ωB97M-V//r2SCAN+rVV10 predicts that dicobalt hexacarbonyl tert-butylacetylene adsorbed on amorphous SiO₂ with 4.1×10¹⁴ OH/cm² (1.45 nm² cell) (remark: not checked against measurements; its electronic state is in doubt; one patch of a glass that a learned potential made; the slab has a lower form) has a molecular adsorption energy (negative if bound) of -1.16 eV.